Simulation summary

Compound, Space group, System, Theory, Density of states within about 0.4 eV of the Fermi energy [states/eV per atom]
TaPd6Al, P4/mmm, "neutral Ta_Al center, periodic cell with 32 atoms", DFT (LDA), 0.550
Cu3SbSe4, I-42m, "Ca substituting for Sb, 1 in 4", DFT (r2SCAN), 0.510